Simulation summary

| compound | space group | method | volume [Å^3/atom] |
|---|---|---|---|
| V6Ga2H | P-4m2 | DFT (r2SCAN) | 13 |
| dititanium carbide | Pnma, #62 | DFT (r2SCAN) | 13 |